ruthenium telluride (Ru₃Te₈) (R3̄) by DFT-HSE06 → calculated widest gap near the Fermi level 0.201 eV, calculated gap between filled and empty levels 0.000 eV
lanthanum silver sulfide (La₅AgS₈) (I4̄), neutral Ag-on-La antisite defect (Ag_La) (site 2 of 2), 28-atom supercell by r2SCAN+SOC → calculated widest gap near the Fermi level 1.521 eV, calculated gap between filled and empty levels 0.138 eV
scandium indium aluminum nitride (ScIn₆AlN₈) (C2/m) by RS-DDH → calculated widest gap near the Fermi level 1.552 eV, calculated gap between filled and empty levels 1.552 eV
lithium tin selenide (Li₂Sn₂Se₃) (P1̄), Na replacing Li (Na_Li), 1/10 substitution by DFT-HSE06 → calculated widest gap near the Fermi level 0.497 eV, calculated gap between filled and empty levels 0.497 eV
scandium aluminum nitride (Sc₄Al₃N₇) (C2/m), neutral vacancy on the Al sublattice (V_Al) (site 1 of 2), 42-atom supercell by HISS → calculated widest gap near the Fermi level 1.547 eV, calculated gap between filled and empty levels 0.000 eV, largest spin moment on one atom 0.412 μB
magnesium cadmium zinc selenide (MgCdZn₂Se₄) (I4̄2m) by DFT-HSE06 → calculated widest gap near the Fermi level 2.349 eV, calculated gap between filled and empty levels 2.349 eV
Na2TlPS4 (I-42m), neutral Na vacancy, 32-atom cell by DFT-HSE06 → calculated widest gap near the Fermi level 3.649 eV, calculated gap between filled and empty levels 0.000 eV
cadmium aluminum bismuth telluride (CdAlBiTe) (R3m), P replacing Te (P_Te), 1/7 substitution by DFT-HSE06 → calculated widest gap near the Fermi level 0.557 eV, calculated gap between filled and empty levels 0.000 eV
Ga2Al3BAs6 (Pm) by MS2 → calculated widest gap near the Fermi level 0.976 eV, calculated gap between filled and empty levels 0.976 eV
La2SiO5 (P21/c), Sc substituting for La (8-fold site), 1 in 8 by DFT-PBEsol → calculated widest gap near the Fermi level 4.146 eV, calculated gap between filled and empty levels 4.146 eV; vs measured: La2SiO5 (P21/c): optical gap = 4.94 eV (undoped, indirect-allowed Tauc plot, diffuse reflectance)
In₃AsS₃ (P1), Sn replacing As (Sn_As), 1/4 substitution by r2SCAN+D3(BJ) (remark: doubtful: the moment doesn't fit the electron count, so bands are partly filled on this k-mesh) → calculated widest gap near the Fermi level 0.205 eV, calculated gap between filled and empty levels 0.000 eV
indium gallium aluminum arsenide (InGa₂AlAs₄) (I4̄), neutral Al-on-In antisite defect (Al_In), 32-atom supercell by r2SCAN+D3(BJ)-ATM → calculated widest gap near the Fermi level 1.240 eV, calculated gap between filled and empty levels 1.240 eV
Ga₃Al₂P₂As₃ (Cm), Zn replacing Al (Zn_Al) (site 2 of 2), 1/6 substitution by DFT-HSE06 → calculated widest gap near the Fermi level 1.929 eV, calculated gap between filled and empty levels 0.000 eV
CsH₄AlO₂F₄ (C2/c) by DFT-HSE06 → calculated widest gap near the Fermi level 8.567 eV, calculated gap between filled and empty levels 8.567 eV
Na₂GeHfSe₄ (P2/m), Bi replacing Ge (Bi_Ge), 1/4 substitution by DFT-HSE06 → calculated widest gap near the Fermi level 1.043 eV, calculated gap between filled and empty levels 0.000 eV
rubidium strontium bismuth oxide (RbSr₂BiO₅) (Immm), N replacing O (N_O) (6-fold site), 1/20 substitution by DFT-HSE06 → calculated widest gap near the Fermi level 2.553 eV, calculated gap between filled and empty levels 2.553 eV, net spin moment of the cell 1 μB, largest spin moment on one atom 0.757 μB